Computed values

| Compound | Symmetry | Case | Theory | Remark | Result |
|---|---|---|---|---|---|
| Si3N4 | No. 159 | α-Si3N4-type, shear system (0001)[-12-10], remaining stresses relaxed to zero | HSE06 on r²SCAN geometries | the same calculation in r2SCAN missed its lab check; the indices depend on the axes' setting, which may be turned 180° about c from the usual one | τ_ideal (est. at r2SCAN γ_peak) 36.1 GPa |
| reaction cyclo[CH2CH2CHCHCH]* → CpH* + H* on Al/Cu-terminated η2-CuAl(001) (axes b < c < a) | - | - | RPBE//rev-vdW-DF2 | not checked against measurements | ΔE_rxn (species adsorbed separately) 0.21 eV |
| gaseous OMCTS | - | name: octamethylcyclotetrasiloxane | binary-encounter-Bethe (BEB) theory on G0W0 levels//ωB97X-D3(BJ) | not checked against measurements | kiz (Maxwellian, Te = 2 eV) 6.7e-16 m³/s; kiz (Maxwellian, Te = 3 eV) 6.6e-15 m³/s; kiz (Maxwellian, Te = 5 eV) 5e-14 m³/s; kiz (Maxwellian, Te = 10 eV) 2.8e-13 m³/s |
| the reaction AlH2(acac)* → AlH2* + acac* on Al/Cu-terminated θ-CuAl2(101) | - | acac: acetylacetonate | rev-vdW-DF2 | this method puts whole depositions too far uphill | ΔE_rxn (species adsorbed separately) 0.63 eV |
| amorphous In-Ga-Zn oxide (In:Ga:Zn = 1:4:1) | - | Ga atom (bonded to 4 O; 2.97 Å from the defect) at interstitial H (charge +1; as a hydroxyl; nearest metals Ga at 2.4 Å, Ga at 2.4 Å, Ga at 2.8 Å, Zn at 2.9 Å and Ga at 3.0 Å) | r2SCAN | not checked against measurements; a learned potential made the glass; without the cell's charged background, about 0.2 eV higher per unit of positive charge; with the core hole its sign may differ | initial-state ΔBE(Ga 1s) vs. the Ga mean in the defect-free film 0.21 eV; Ga 1s binding energy shift in the initial-state approximation, relative to the same atom without the defect -0.01 eV |
| rhombohedral LaAlO3 | R-3c | N on O's site next to a vacancy of O, charge +3, C1 symmetry, atom: the defect's N, with 1 O, 2 Al and 4 La as neighbours | r2SCAN | - | on-site force constant along the stiffest axis (all other atoms fixed) 21.4 eV/Å²; intermediate principal value of the onsite force-constant tensor Φii (all other atoms clamped) 12.2 eV/Å²; lowest eigenvalue of the single-atom Hessian (all other atoms frozen) 4.45 eV/Å² |
| β-Ga2O3 | - | complex of Ga-site Li and O-site F, charge +1, spin 1, on the Ga site with 4 O at a mean 1.84 Å and the O site with 3 Ga at a mean 1.91 Å, about Cs symmetry, nucleus: Ga with 6 O at 1.93 to 2.07 Å, 2.01 Å from the atom with the most spin, mean of 2 alike | r²SCAN on HSE06 geometries | the isotropic part lacks core polarization; in a test radical the isotropic part was over 25% off the all-electron value | isotropic hyperfine parameter a(⁶⁹Ga) -30.0 MHz; ⁶⁹Ga anisotropic hyperfine parameter b (A∥ = a + 2b) -0.31 MHz |
| clean (2 × 1) Si(001) surface | - | gain peak (mostly the Si-H stretch of SiH bonded to Ge and two Si) in the infrared difference spectrum (after less before, reacting groups only, field normal to the surface, 20 cm-1 line width) of the step SiHCl3(g) → SiCl3* + H* (at the two atoms of one dimer (bare Si and bare Ge)), slab model with a cell area of 2.4 nm² | r²SCAN+rVV10 | not checked against measurements; the product may have lower forms | height-matched single-line IR intensity gained per simulation cell 7.9 km/mol |
| clean (110) surface of tungsten | - | F atom (bonded to W; F-W 1.84 Å; one of 2 alike) of intact adsorbed WF6, coverage = 0.88/nm2 | PBEsol ΔSCF on r²SCAN+rVV10 geometries | not checked against measurements; at best metastable, as a reacted form is lower | BE(F 1s) + Φ(adsorbate-free surface) − BE(F 1s, F bonded to W in WF6 gas) -3.64 eV |
| Si dangling bond (backed by three Si) with B in place of the Si near the interface of SiO2 on Si0.75Ge0.25(001) strained to Si | - | depth in Si0.75Ge0.25 = 0.8 Å, relative to interface 2 | HSE06 | one site in one model; shallow levels aren't counted | charge state with minimum formation energy at the Si0.75Ge0.25 VBM 0.00 e; charge state with the lowest formation energy for EF at the CBM of Si0.75Ge0.25 -1 e |
| SiO2 on Si3N4 | - | N atom (bonded to 2 Si at 1.72 to 1.77 Å and 1 Sb at 2.18 Å; bonded to the added Sb; 5.1 Å into the amorphous Si3N4 from the other interface) at a Si dangling bond (backed by three N) with Sb in place of the Si (charge 0; 6.6 Å into the amorphous Si3N4 from the interface) in a stack | PBEsol ΔSCF on HSE06 geometries | atoms' shifts narrowly missed their lab check; one small model of the interface | ΔEB(N 1s) relative to the same atom in the defect-free system -0.54 eV; N 1s chemical shift due to initial-state effects, relative to the same atom in the defect-free system -0.13 eV; final-state relaxation contribution to the N 1s BE shift vs. the same atom with no defect -0.41 eV |
| Cl-covered 4H-SiC(11-20) (bare starting surface, 7.5 Cl nm⁻²) | - | in-plane supercell area: 1.07 nm2 | r²SCAN+rVV10 | - | initial-state mean Bader charge of the surface silicon atoms that go on to bond 1 added Cl 2.75 e; avg. Bader partial charge, surface Si carrying 1 added Cl, after modification 2.96 e; average backbond length to C before the modification for surface Si bound to 1 of the added Cl (intact backbonds only) 1.792 Å; average length of the unbroken Si–C back bonds after surface modification, for surface Si atoms with 1 added Cl attached 1.849 Å |
| single V adatom on a MoTe2 monolayer | - | - | transition-state theory on HSE06//r²SCAN+rVV10 with r²SCAN+rVV10's prefactor | the same calculation in r2SCAN+rVV10 missed its lab check on barriers | Γ_hop per path in the easiest direction at 25 °C 1.2e+08 s⁻¹; Γ_hop per path in the easiest direction at 100 °C 1.2e+09 s⁻¹; Γ_hop per path in the easiest direction at 250 °C 1.6e+10 s⁻¹; Γ_hop per path in the easiest direction at 400 °C 6.9e+10 s⁻¹ |
| bond scission in SiH3N(CH3)2* to give N(CH3)2* and SiH3* on Si-terminated NbSi2(10-12) with a pre-existing I adlayer of 5.2 atoms per nm² | - | periodic surface cell of 1.53 square nanometres | optB88-vdW//rev-vdW-DF2 | the same calculation in rev-vdW-DF2 missed its lab check on clean surfaces' barriers; an adsorbed state may be short-lived; the layer rearranges into a higher form than its reference, and a lower one may exist; further bonds break past the saddle | energy barrier for the surface reaction from the adsorbed initial state 1.60 eV |
| Y2Si2O7 with an amorphous structure | - | one H2O molecule, at one cell's bottleneck, in a ring of 3 Y, 3 Si and 6 O atoms, centred 1.95 Å from the nearest atom of the undisturbed glass, closest contact H to O 1.47 Å, at the transition state | r²SCAN+rVV10 | a learned potential made the glass; for the intact gas, which may also react with the glass; a lower path may be missing | highest harmonic vibrational wavenumber of the guest in the rigid glass 3520 cm-1; 2nd highest harmonic vibrational wavenumber of the guest in the rigid glass 2990 cm-1; harmonic wavenumber ν̃ of the 3rd highest guest mode in a rigid glass matrix 1510 cm-1; ω_harm of the guest (4th highest mode, fixed host) 1000 cm-1; ω_harm of the guest (5th highest mode, fixed host) 750 cm-1; ω_harm of the guest (6th highest mode, fixed host) 610 cm-1 |
| (0001) face of bare titanium | - | ordered monolayer of the thiol C4H10S (R-SH → RS* + ½ H2, R = butyl), 3.85 molecules/nm², 2 per cell | r²SCAN+rVV10 on rev-vdW-DF2 geometries | this kind of calculation missed its lab check; r2SCAN+rVV10's magnetism here may be an artefact; such changes were mostly too negative; without spin, though the layer may be magnetic | work function difference (coated minus uncoated) -1.87 eV |
| the aqueous equilibrium [Hg(C2H8N2)(H2O)3]²⁺ ⇌ [Hg(C2H8N2)(OH)(H2O)]⁺ + H2O + H⁺ | - | ligand, in any protonation state: ethylenediamine | DLPNO-CCSD(T)/CBS//B3LYP-D4 plus ωB97M-V/SMD solvation with no outer waters and a literature proton hydration energy | the same calculation in ωB97M-V/SMD missed its lab check; the method's mean absolute error on like measurements is 4.4 log units | pKa value at 25 °C -1.8 |
| reaction Mo(N(CH3)2)4* → Mo(N(CH3)2)3* + N(CH3)2* on Mo(110) precovered with 5.7 CH3 per nm² | - | periodic surface cell of 1.75 square nanometres | rev-vdW-DF2 | this method missed its lab check on clean surfaces' barriers; any barrier to entering the layer is left out | transition-state energy relative to the gas-phase reactant -0.13 eV |
| a-GaZnO (Ga:Zn = 2:1) | - | Ga atom (bonded to 5 O at 1.84 to 2.24 Å), quenched, defect-free, sample ID 5 | r²SCAN with semicore states | such values missed their lab check; a learned potential made the glass | nuclear quadrupole coupling constant C_Q of ⁷¹Ga 19.8 MHz |
| 1L-GaS on polar 1L-CuBiP2S6 | - | √3×√3 on 1×1, 30° twist, polar layer lattice-matched by strain, its polarization P directed toward GaS, contact at its Cu-side surface | optB86b-vdW | not checked against measurements | CBO (GaS CBM minus polar-layer CBM) 0.008 eV; conduction-band minimum (CBM) energy of GaS, with the vacuum level below the polar layer set to zero -4.240 eV |
| a-SiO2 (normal density, bond-switching model) | - | one Cl2 molecule, at one cell's bottleneck, in a ring of 7 Si and 7 O atoms, centred 2.54 Å from the nearest atom of the undisturbed glass, closest contact Cl to O 2.61 Å | rev-vdW-DF2 on r²SCAN+rVV10 geometries | not checked against measurements; the glass is a bond-switching model | bottleneck energy of the easiest permeation path through the glass, relative to the permeant in vacuum 1.34 eV; migration barrier from the lowest-energy site to the highest saddle point on the most favorable path through the glass 1.91 eV |
| tetragonal (P42/nmc) Hf0.5Zr0.5O2:Ta,N with Ta at a cation-site fraction of 12.5% and N at an anion-site fraction of 6.25% | - | relaxed lattice parameters and positions (zero stress), one Hf14Zr14Ta4O60N4 SQS, no configurational averaging | r²SCAN+rVV10 | - | Q_Bader(Ta), mean 2.90 e; Q_Bader(Hf), mean 2.73 e; Q_Bader(Zr), mean 2.69 e; Q_Bader(O), mean -1.35 e; Q_Bader(N), mean -1.64 e |
| the product complex of the gas-phase abstraction CoH(PF3)4 + OH → Co(PF3)4 + H2O | - | doublet | ωB97X-D3(BJ) | - | entropy difference ΔS vs. free reactants (298 K, 1 bar) -93.6 J/(mol K); r(Co–O) for the extra bond linking the two reactants 2.75 Å; Co-O MBO (additional reactant–reactant bond) 0.15; net charge of the first reactant fragment from Hirshfeld population analysis 0.07 e; net spin population on the first reactant fragment 0.96 |
| HfO2(-111) (monoclinic, fluorinated, F coverage 18.3 nm⁻²) | - | surface Hf atom (bonded to 3 O and 4 F, and to Cl of the adsorbate; 2.1 Å below the adsorbate-free surface's top heavy atom) beside intact adsorbed AlMe2Cl, coverage = 0.76/nm2 | r²SCAN on r²SCAN+rVV10 geometries | the surface is metastable, as it has a lower form; a bond of the surface opens; less sure, as electrons probably drifted into a level that the hole pulls down | Hf Bader charge (core-hole state, incl. hole charge) 2.79 e |